Computed values

Within harmonic transition-state theory on RPBE//rev-vdW-DF2, the reaction Mo((CH3)3CN)2(N(CH3)2)2* → Mo((CH3)3CN)2(N(CH3)2)* + N(CH3)2* on Mo(110) precovered with 1.1 (CH3)3CN per nm² (surface cell area 1.75 nm²) (remark: the barrier may be far too high, as the top wasn't joined to the reactant; no saddle, as the path falls straight to the products; may be too fast, as any rise to the separated fragments isn't counted) is found to have a log10 of the reactive sticking probability at 300 °C, assuming no blocking by the layer of -16.8.